At the LAK level, CsP2RbSr2 (P4mm) shows a computed band gap of 1.59 eV.
According to HSE06, AgCu (P4/mmm) has a D(E) averaged from about 0.2 eV below to about 0.2 eV above E_F of 0.219 states/eV per atom, an average Fermi velocity of 12.61 10⁵ m/s, an arithmetic mean of the Voigt and Reuss shear moduli of 36.14 GPa, a Hill-averaged Young's modulus of 97.08 GPa, a single-crystal elastic constant C11 of 179.6 GPa and a single-crystal elastic constant C12 of 53.35 GPa.
At the HISS level, AuCu2In (P4/mmm) shows a lowest optical phonon frequency at Γ (imaginary shown as negative) of 64.61 cm-1.
At the SevenNet-0 (machine-learned potential) level, Mg2S4TeZn3 (R3m) ((0001) in-plane biaxial strain of +0.75%) shows a lowest optical phonon frequency at Γ (imaginary shown as negative) of 22.66 cm-1.